| Crystal | System | Theory | Remark | Result |
|---|---|---|---|---|
| regular O site near the interface between amorphous In3GaZn2O8 and amorphous HfO2 on top of it | 2.5 Å into the amorphous In3GaZn2O8 from interface 1, total charge +1, reaction: O-H → H on another O, sought towards the channel's middle | r2SCAN + harmonic transition-state theory | one path at one site in one model; only H's modes are counted; no tunnelling; not checked against measurements | kinetic isotope effect on the forward rate, hydrogen over deuterium (at 125 °C) 3.4; kinetic isotope effect on the forward rate, hydrogen over deuterium (at 400 °C) 2.2; kinetic isotope effect on the reverse rate, hydrogen over deuterium (at 125 °C) 3.0; kinetic isotope effect on the reverse rate, hydrogen over deuterium (at 400 °C) 2.0 |
| Si_3≡Si• defect near the interface of SiO2 on Si-strained Si0.75Ge0.25(001) | 0.8 Å into the Si0.75Ge0.25 from interface 2, total charge 0, reaction: Si-H + H2O → Si-OH + H2 | r2SCAN + harmonic transition-state theory | one path at one site in one model; only H's modes are counted; no tunnelling; not checked against measurements | kinetic isotope effect on the forward rate, hydrogen over deuterium (at 125 °C) 4.5; kinetic isotope effect on the forward rate, hydrogen over deuterium (at 400 °C) 2.7; kinetic isotope effect on the reverse rate, hydrogen over deuterium (at 125 °C) 2.3; kinetic isotope effect on the reverse rate, hydrogen over deuterium (at 400 °C) 2.1 |
| O vacancy near the amorphous-Al2O3/bixbyite-In2O3(001) interface | 0.1 Å into the bixbyite In2O3 from interface 2, total charge 0, reaction: the O vacancy + H2 → 2 H on its cations | r2SCAN + harmonic transition-state theory | one path at one site in one model; may include a change elsewhere in the stack; more than one step, with one saddle converged; only H's modes are counted; no tunnelling; not checked against measurements | kinetic isotope effect on the forward rate, hydrogen over deuterium (at 125 °C) 4.4; kinetic isotope effect on the forward rate, hydrogen over deuterium (at 400 °C) 2.7; kinetic isotope effect on the reverse rate, hydrogen over deuterium (at 125 °C) 2.1; kinetic isotope effect on the reverse rate, hydrogen over deuterium (at 400 °C) 1.7 |
| gallium dangling bond back-bonded to three nitrogen atoms near the interface of Al2O3 with the (0001) surface of Al0.25Ga0.75N | 0.9 Å into the Al0.25Ga0.75N from interface 1, the Ga face, (0001), of Al0.25Ga0.75N against Al2O3, total charge 0, reaction: Ga• + HF → Ga-F + H | r2SCAN + harmonic transition-state theory | one path at one site in one model; the released atom ends up bonded, not free; the reactants have a lower arrangement; only H's modes are counted; no tunnelling; not checked against measurements | kinetic isotope effect on the forward rate, hydrogen over deuterium (at 125 °C) 4.3; kinetic isotope effect on the forward rate, hydrogen over deuterium (at 400 °C) 2.4 |
| O vacancy near the o-Hf0.5Zr0.5O2(100)/a-SiO2 interface | 5.0 Å into the amorphous SiO2 from interface 1, total charge +1, reaction: Si-H-Si → Si-Si + H on a nearby anion | r2SCAN + harmonic transition-state theory | one path at one site in one model; only H's modes are counted; no tunnelling; not checked against measurements | kinetic isotope effect on the forward rate, hydrogen over deuterium (at 125 °C) 1.9; kinetic isotope effect on the forward rate, hydrogen over deuterium (at 400 °C) 1.6 |
| missing O atom near the interface of a SiO2 film on Si(001) | 0.0 Å into the Si from interface 1, total charge +1, reaction: Si-H-Si → Si-Si + H on a nearby anion | r2SCAN + harmonic transition-state theory | one path at one site in one model; more than one step, with one saddle converged; only H's modes are counted; no tunnelling; not checked against measurements | kinetic isotope effect on the forward rate, hydrogen over deuterium (at 125 °C) 2.8; kinetic isotope effect on the forward rate, hydrogen over deuterium (at 400 °C) 1.9; kinetic isotope effect on the reverse rate, hydrogen over deuterium (at 125 °C) 4.8; kinetic isotope effect on the reverse rate, hydrogen over deuterium (at 400 °C) 2.5 |
| a regular O atom near the interface of amorphous HfO2 on amorphous In2O3 | 0.7 Å into the amorphous HfO2 from interface 2, total charge +1, reaction: O-H → H on another O, sought towards the channel's middle | r2SCAN + harmonic transition-state theory | one path at one site in one model; only H's modes are counted; no tunnelling; not checked against measurements | kinetic isotope effect on the forward rate, hydrogen over deuterium (at 125 °C) 2.7; kinetic isotope effect on the forward rate, hydrogen over deuterium (at 400 °C) 1.9; kinetic isotope effect on the reverse rate, hydrogen over deuterium (at 125 °C) 3.8; kinetic isotope effect on the reverse rate, hydrogen over deuterium (at 400 °C) 2.4 |
| vacant O site near the boundary between non-crystalline HfO2 and non-crystalline InGa3Zn2O8 | 2.6 Å into the amorphous InGa3Zn2O8 from interface 2, total charge +2, reaction: H in the O vacancy + H on a nearby anion → the vacancy + H2 | r2SCAN + harmonic transition-state theory | one path at one site in one model; the reactants have a lower arrangement; only H's modes are counted; no tunnelling; not checked against measurements | kinetic isotope effect on the forward rate, hydrogen over deuterium (at 125 °C) 2.7; kinetic isotope effect on the forward rate, hydrogen over deuterium (at 400 °C) 2.0 |
| near-interface N vacancy in SiO2/GaN(1-100) | 3.3 Å into the GaN from interface 1, total charge +2, reaction: H in the N vacancy → the vacancy + H on a nearby anion | r2SCAN + harmonic transition-state theory | one path at one site in one model; only H's modes are counted; no tunnelling; not checked against measurements | kinetic isotope effect on the forward rate, hydrogen over deuterium (at 125 °C) 1.5; kinetic isotope effect on the forward rate, hydrogen over deuterium (at 400 °C) 1.4; kinetic isotope effect on the reverse rate, hydrogen over deuterium (at 125 °C) 5.0; kinetic isotope effect on the reverse rate, hydrogen over deuterium (at 400 °C) 2.6 |
| a Si dangling bond (backed by three Si) near the interface of HfO2 on Si(001) | 0.6 Å into the Si from interface 1, the upper (001) face of Si against HfO2, total charge 0, reaction: Si-H → bare Si + H in a nearby bond | r2SCAN + harmonic transition-state theory | one path at one site in one model; only H's modes are counted; no tunnelling; the same calculation in HSE06 missed its lab check | kinetic isotope effect on the forward rate, hydrogen over deuterium (at 125 °C) 2.1; kinetic isotope effect on the forward rate, hydrogen over deuterium (at 400 °C) 1.7 |
| regular Si-N bond near the interface of Si3N4 on Si(001) | 0.5 Å into the Si from interface 1, total charge 0, reaction: Si-N + H2 → Si-H + H-N | r2SCAN + harmonic transition-state theory | one path at one site in one model; only H's modes are counted; no tunnelling; not checked against measurements | kinetic isotope effect on the forward rate, hydrogen over deuterium (at 125 °C) 2.2; kinetic isotope effect on the forward rate, hydrogen over deuterium (at 400 °C) 2.1; kinetic isotope effect on the reverse rate, hydrogen over deuterium (at 125 °C) 4.3; kinetic isotope effect on the reverse rate, hydrogen over deuterium (at 400 °C) 2.6 |
| Si dangling bond (three C back bonds) near the interface of SiO2 with the polar faces of 4H-SiC | 0.8 Å into the 4H-SiC from interface 1, the Si face, (0001), of 4H-SiC against SiO2, total charge 0, reaction: Si-H + HF → Si-F + H2 | r2SCAN + harmonic transition-state theory | one path at one site in one model; only H's modes are counted; no tunnelling; not checked against measurements | kinetic isotope effect on the forward rate, hydrogen over deuterium (at 125 °C) 2.8; kinetic isotope effect on the forward rate, hydrogen over deuterium (at 400 °C) 1.8; kinetic isotope effect on the reverse rate, hydrogen over deuterium (at 125 °C) 1.2; kinetic isotope effect on the reverse rate, hydrogen over deuterium (at 400 °C) 1.3 |